Simulation summary

Within r²SCAN+rVV10, Ba2NpSbS6 (P4/mmm, #123) is found to have an E_form of -1.6 eV/atom.
Within r2SCAN, Y8IrZn2 (C2/m) is found to have a resistivity–mean free path product along the worst axis of 42.5 ×10⁻¹⁶ Ω m² and a transport spin polarisation of 12 %.
Within r2SCAN, MnPd15Sn4 (P4/mmm, #123) is found to have a plasma frequency of 2.48 eV, a r.m.s. Fermi speed of 3.02 ×10⁵ m/s, a ρλ of 28.2 ×10⁻¹⁶ Ω m², a minimum plasma energy ħω_p of 1.90 eV, a maximum plasma energy ħω_p of 2.73 eV and a resistivity–mean free path product along the best axis of 23.5 ×10⁻¹⁶ Ω m².
Sc3Cu2Zn4 (C2/m, #12) was studied in r2SCAN, where its plasma frequency equals 4.18 eV, its r.m.s. Fermi speed equals 4.71 ×10⁵ m/s, its ρλ equals 14.1 ×10⁻¹⁶ Ω m², its minimum plasma energy ħω_p equals 3.27 eV, its maximum plasma energy ħω_p equals 4.98 eV and its resistivity–mean free path product along the best axis equals 10.3 ×10⁻¹⁶ Ω m².
Within r2SCAN, Ca4Pd (Ibam, #72) is found to have a plasma frequency of 3.22 eV, a r.m.s. Fermi speed of 4.15 ×10⁵ m/s, a ρλ of 21.1 ×10⁻¹⁶ Ω m², a minimum plasma energy ħω_p of 2.73 eV, a maximum plasma energy ħω_p of 3.64 eV and a resistivity–mean free path product along the best axis of 16.0 ×10⁻¹⁶ Ω m².
Y2Pt4Zn5 (Fmmm, #69) was studied in r2SCAN, where its resistivity–mean free path product along the worst axis equals 42.9 ×10⁻¹⁶ Ω m².
RhPd6Cu (P4/mmm, #123) was studied in r2SCAN, where its L* value equals 88, its color coordinate a* equals 0.00, its colour coordinate b* equals 4 and its chroma (C*_ab) equals 4.
Within r2SCAN, ZrTaCo2 (Amm2) is found to have an E_form of -0.2 eV/atom.
SrAg3In9 (C2/m, #12) was studied in r2SCAN, where its L* value equals 91, its color coordinate a* equals 0.00, its colour coordinate b* equals -1 and its chroma (C*_ab) equals 1.
Within HSE06, Na3CuF7 (Cm, #8) is found to have a computed bandgap of 1.7 eV.
Pd3Zn2Si (Cmmm, #65) was studied in r2SCAN, where its L* value equals 79, its color coordinate a* equals 8, its colour coordinate b* equals 24 and its chroma (C*_ab) equals 26.
Within r2SCAN, Pt3Au (R-3m, #166) is found to have a modulus of rigidity of 48.8 GPa, a Young's modulus E of 137 GPa, a Poisson ratio of 0.40, a crystallographic density D_x of 20.6 g/cc, a bulk modulus B of 237 GPa and a universal anisotropy index A^U of 1.2.
CsKNbCl6 (P-31c) was studied in r²SCAN+rVV10, where its magnetization equals 0.037 T.
Within r²SCAN+rVV10, SnTaS4 (C2/m, #12) is found to have a reflectivity (450 nm) of 31 %, a reflectivity (550 nm) of 32 %, a reflectivity (633 nm) of 35 % and a reflectivity (650 nm) of 35 %.
Mg6GaSi (Amm2, #38) was studied in r2SCAN, where its hyperbolic bandwidth equals 0.00 eV and its average interband dielectric loss factor ε″ over the 800–2500 nm band equals 52.
Within r2SCAN, CaPd4Zn2In (R-3m, #166) is found to have a reflectivity (450 nm) of 45 %, a reflectivity (550 nm) of 47 %, a reflectivity (633 nm) of 60 % and a reflectivity (650 nm) of 62 %.